{"formula": "MnFeP2Te6", "case": "sheet", "xc": "LDA", "remark": "doubtful: it includes the strain energy of another functional's geometry", "mixing energy relative to isostructural FePTe3 and MnPTe3 sheets [meV atom⁻¹]": -19.93}